Calculated properties

Compound & Space group & Method & Average distance from Rb to its 12 nearest neighbors [Å] \\
\hline
CsRbB$_{2}$C$_{14}$ & No. 44 & GGA-PBEsol & 3.199 \\